{"compound": "(101)-oriented α-cristobalite SiO2 with surface concentrations of 2.4 × 10¹⁴ OSi(CH3)3/cm² and 2.4 × 10¹⁴ OH/cm²", "system": "surface C atom (bonded to 3 H, and to C of the adsorbate; 2.0 Å below the adsorbate-free surface's top heavy atom) beside reacted hexafluorobutadiene (turned into C5H3F6 (with CH3 from the slab, on Si)), areal coverage of 0.61 per square nanometer", "method": "r2SCAN on r2SCAN+rVV10 geometries", "remark": "one of several forms of this termination; other products may be lower", "ground-state q_Bader(C) [e]": 0.01, "C Bader charge (core-hole state, incl. hole charge) [e]": -1.12}
{"compound": "bare Ru(0001) slab", "system": "C atom (in C5H7CuO2; bonded to 3 H and C; C-C 1.50 Å) of the adsorbed product of the step Cu(acac)2 → Cu(acac)* + acac*, areal coverage of 0.99 per square nanometer", "method": "r2SCAN on r2SCAN+rVV10 geometries", "remark": "the product may have lower forms", "ground-state q_Bader(C) [e]": -0.03, "C Bader charge (core-hole state, incl. hole charge) [e]": -1.14, "Bader electrons gained by the adsorbate upon core-hole creation (overestimates the charge transfer)": 0.73}
{"compound": "a-HfO2 (6.7 OH/nm²)", "system": "C atom (bonded to 2 N, and to Hf of the surface) of intact adsorbed 1,3-dimethylimidazol-2-ylidene, areal coverage of 0.84 per square nanometer", "method": "r2SCAN on r2SCAN+rVV10 geometries", "remark": "one small patch, and a learned potential made the glass", "ground-state q_Bader(C) [e]": 0.77, "C Bader charge (core-hole state, incl. hole charge) [e]": -0.06, "Bader electrons gained by the adsorbate upon core-hole creation (overestimates the charge transfer)": 0.17}